Compound, Space group, Functional, Result
BaNi(SeO₃)₂, "Pnma, #62", r2SCAN+U, average volume per atom 14.8 Å^3/atom
BaAl₄Se₇, "Pc, #7", r2SCAN+rVV10 shifted to the HSE06 gap, static index of refraction (electronic only) 2.34; ε∞ 5.47; 589 nm refractive index 2.45; optical anisotropy Δn in the long-wavelength limit 0.033; optical birefringence at 589 nm 0.037; Abbe number 17
RbNa₂SbO₄, "I4̄2m, #121", DFT (r2SCAN), CBM effective mass 0.48 m₀
Co4Ni, Immm, DFT (r2SCAN), "colour parameter L* 83; CIELAB a* (+ red, − green) 3; CIELAB yellow-blue coordinate b* 4; C* value in CIELAB color space 5"